Simulation summary

According to DFT (r2SCAN), SrNi3Ga2 [P6/mmm] has a reflectance (450 nm) of 33 %, a reflectance (550 nm) of 54 %, a reflectance (633 nm) of 66 % and a reflectance (650 nm) of 68 %.